Compound  Space group  System  Functional  Surface formation energy [J m-2]
Ba₂OsH₆(111)  Fm-3m, cubic  t_film = 4.6 Å  vdW-DF2  0.53